- hydrogen-covered AlN(000-1), reaction AlCH3(g) → AlCH3* (adsorption of a growth species), 0.75 ML H (per top-layer atom), cell area 1.00 nm²: HSE06-D3(BJ)//r2SCAN+rVV10 (remark: not checked against measurements; includes a rearrangement of the surface) adsorption energy, negative values indicate binding -1.76 eV
- dimerized Ge(100)-(2×1) with one terminal Ge-Br bond per dimer atom, etch step (*Ge)GeBr3 + HBr(g) → *GeH + GeBr4(g) (HBr breaking the last Ge-Ge back bond; once the site has reacted with 2 Br2), in-plane cell area of 1.28 nm²: r2SCAN+rVV10 (remark: includes the strain of a crowded layer; may include the relief of strain in an etched pit; other bonds change too) length of the new germanium–hydrogen bond in the reaction product 1.52 Å